Simulation summary

Formula  Space group  Case  Functional  Result
monoclinic In2AlPAs2  Cm  at 4 GPa  GGA-PBE  conduction-band effective mass 0.06 mₑ
orthorhombic ScGaN2 (scandium gallium nitride)  Pna21  -  PET-OMAD-S (machine-learned potential)  cell volume per atom 13 A^3/atom
trigonal Co-Ni-Cu-Pd compound Co2Ni2CuPd  P3m1  +1% uniaxial strain along [0001]  EAM (force field)  ΔE vs. the undeformed cell 0.848 meV/atom; longitudinal stress in uniaxial tension (+) or compression (−) 2.264 GPa
orthorhombic Al3GaSb2As2  Cmm2  +1.2% biaxial strain in the (001) plane  SCAN  harmonic mean of the directional hole effective masses 0.180 mₑ